Computed values

PBE0 run on Al2KRbF8 (space group Cmmm, orthorhombic) (remark: doubtful: it includes the strain energy of another functional's geometry) finished: energy of mixing ΔE_mix (reference states: KAlF4 and RbAlF4, both in space group P4/mbm) = 1.263 meV per atom